We ran DFT-r2SCAN on Cd3Hg2Se2Te3 (R3m, no. 160) and found that its lowest optical phonon at the zone centre (negative if imaginary) is 15.85 cm⁻¹, its mean lattice thermal conductivity at 300 K is 0.990 W/(m K), its lattice thermal conductivity across the c axis at 300 K is 1.158 W/(m K) and its mean lattice thermal conductivity at 300 K with a single isotope of each element is 0.994 W/(m K).
When NaAg3ZrTe4 (P-43m, no. 215) is calculated with DFT-PBEsol, the lowest optical phonon at the zone centre (negative if imaginary) is 37.39 cm⁻¹, the mean electronic relative permittivity is 6.889, the long-wavelength refractive index (mean over directions) is 2.625 and the birefringence (extraordinary less ordinary index) is 0.000.
We ran DFT-r2SCAN on SrCaPt2Ga (Imm2, no. 44) (-1.5% biaxial strain parallel to (010)) and found that its lowest optical phonon at the zone centre (negative if imaginary) is 87.67 cm⁻¹.
When Mg2Hf2GeO8 (C2, no. 5) is calculated with r2SCAN+D3(BJ)-ATM, the lowest optical phonon at the zone centre (negative if imaginary) is 94.86 cm⁻¹, the mean electronic relative permittivity is 3.575 and the long-wavelength refractive index (mean over directions) is 1.891.
When 1T-niobium ditelluride (ε = -1.5% along [1-100], all other strain components zero) is calculated with rVV10, the lowest optical phonon at the zone centre (negative if imaginary) is 103.7 cm⁻¹.
We ran DFT-PBEsol on MgY2ScAs (P4/mmm, no. 123) and found that its lowest optical phonon at the zone centre (negative if imaginary) is 70.02 cm⁻¹.
We ran DFT-PBEsol on Ag2Ga2STe3 (C2) and found that its lowest optical phonon at the zone centre (negative if imaginary) is 27.79 cm⁻¹.
When BaAuCu (P-6m2, no. 187) is calculated with DFT-PBEsol, the lowest optical phonon at the zone centre (negative if imaginary) is 80.33 cm⁻¹, the resistivity from phonons at 300 K (in the basal plane) is 13.29 μΩ cm, the resistivity from phonons at 300 K (along c) is 23.57 μΩ cm, the electron-phonon coupling constant λ is 0.212 and the electrons' mean free path at 300 K is 14.66 nm.
We ran DFT-HSE06 on InGa3PSb2As (Pmm2, no. 25) (uniaxial [001] strain of -1%) and found that its lowest optical phonon at the zone centre (negative if imaginary) is 58.26 cm⁻¹.
We ran DFT-r2SCAN on ordered InP0.8Sb0.2 (I-4m2, no. 119) and found that its lowest optical phonon at the zone centre (negative if imaginary) is 39.45 cm⁻¹, its mean lattice thermal conductivity at 300 K is 16.38 W/(m K), its lattice thermal conductivity across the c axis at 300 K is 19.27 W/(m K) and its mean lattice thermal conductivity at 300 K with a single isotope of each element is 16.46 W/(m K).
When Zr2VAuN (P4/mmm, no. 123) is calculated with DFT-PBEsol, the lowest optical phonon at the zone centre (negative if imaginary) is 97.35 cm⁻¹.
We ran DFT-r2SCAN on CsRbAl2S4 (C2, no. 5) and found that its lowest optical phonon at the zone centre (negative if imaginary) is 36.17 cm⁻¹, its mean electronic relative permittivity is 3.235 and its long-wavelength refractive index (mean over directions) is 1.799.
We ran DFT-PBEsol on Zr2S (P63/mmc, no. 194) and found that its lowest optical phonon at the zone centre (negative if imaginary) is 76.46 cm⁻¹.
When Cd2HfZn3 (P4/mmm, no. 123) (fixed Mg2HfZn3 cell) is calculated with PET-OMAD-S (machine-learned potential), the lowest optical phonon at the zone centre (negative if imaginary) is 64.53 cm⁻¹.
When PbMg2ZnSe4 (Pm) is calculated with DFT-r2SCAN, the lowest optical phonon at the zone centre (negative if imaginary) is 29.75 cm⁻¹.
We ran DFT-PBEsol on Ti3MoC3N (Amm2, no. 38) and found that its lowest optical phonon at the zone centre (negative if imaginary) is 169.4 cm⁻¹, its electron-phonon coupling constant λ is 0.628 and its electrons' mean free path at 300 K is 4.178 nm.
We ran r2SCAN+D3(BJ)-ATM on Cd3Zn3S2Se4 (P3m1) and found that its lowest optical phonon at the zone centre (negative if imaginary) is 23.96 cm⁻¹, its mean electronic relative permittivity is 6.084 and its long-wavelength refractive index (mean over directions) is 2.467.
When NiPt5Cu4Ga2 (C2/m, no. 12) is calculated with DFT-r2SCAN, the lowest optical phonon at the zone centre (negative if imaginary) is 37.45 cm⁻¹.
We ran DFT-HSE06 on SrCu2GaSn (Imm2) and found that its lowest optical phonon at the zone centre (negative if imaginary) is 63.31 cm⁻¹.
We ran DFT-PBEsol on LaCd2 (Fd-3m, no. 227) and found that its lowest optical phonon at the zone centre (negative if imaginary) is 67.55 cm⁻¹, its electron-phonon coupling constant λ is 0.511 and its electrons' mean free path at 300 K is 4.526 nm.
We ran DFT-PBEsol on ZnMoN2 (P63/mmc, no. 194) (+1.5% (10-10) biaxial strain, out-of-plane dimension fixed) and found that its lowest optical phonon at the zone centre (negative if imaginary) is 46.14 cm⁻¹.
We ran SevenNet-l3i5 (machine-learned potential) on RhCuTe4 (P2/m, no. 10) (uniaxial [100] strain of -0.8%) and found that its lowest optical phonon at the zone centre (negative if imaginary) is 35.61 cm⁻¹.
When HfSeH2 (Pmn21) (-1% uniaxial strain along [100]) is calculated with DFT-r2SCAN, the lowest optical phonon at the zone centre (negative if imaginary) is 89.88 cm⁻¹.
Experiment gives AlSb (F-43m) a thermal conductivity of 60 W/(m K) (298 K, undoped) and a thermal conductivity of 0.6 W/(cm K) (298 K, lattice part). Experiment gives AlSb (sphalerite, F-43m) a thermal conductivity of 60 W/(m K) (300 K). When wurtzite aluminum antimonide is calculated with DFT-r2SCAN, the lowest optical phonon at the zone centre (negative if imaginary) is 51.14 cm⁻¹, the mean lattice thermal conductivity at 300 K is 51.97 W/(m K), the lattice thermal conductivity across the c axis at 300 K is 52.28 W/(m K), the lattice thermal conductivity along the c axis at 300 K is 51.33 W/(m K) and the mean lattice thermal conductivity at 300 K with a single isotope of each element is 54.38 W/(m K).